DFT results

Crystal; Space group; Theory; Colour CIELAB (L*); Colour CIELAB (a*); Colour CIELAB (b*); Colour CIELAB (C*)
Ni3ZnGa3; R-3m, No. 166; DFT (r2SCAN); 72; 2; 1; 3